Calculated properties

manganese ditelluride (MnTe₂) (No. 205) was studied in LAK, where its net magnetic moment μ equals 1.67 μ_B/atom.

Li₂MnN₂ (No. 164) was studied in LDA (VWN), where its maximum local spin moment equals 2.591 μB.

Cs₂NaPb₃I₉ (No. 164) was studied in DFT (PBE), where its effective mass of electrons equals 0.19 m_0.

Within revPBE, L12 Pd₃Fe is found to have a mean carrier speed at the Fermi energy of 3.111 10⁵ m/s, a spin polarisation of the electronic states near the Fermi level of -46.65 % and a maximum local spin moment of 3.274 μB. When it is measured, the ordered moment is 2.73 μB (AuCu3 type, for Fe, literature value, atomic order possibly incomplete).